1. HfNi2Si2 (I4/mmm), -1% uniaxial strain along [001]: r2SCAN meta-GGA calculated VBM–CBM gap 0.00 eV
2. tetragonal scheelite NaO4I, +1.5% biaxial strain in the (001) plane: HSE06@PBE calculated VBM–CBM gap 3.93 eV